Calculated properties

According to r2SCAN+rVV10, the (01-1) surface of Tl3SiTe3 in P-1 has a surface energy of 0.25 J/m2.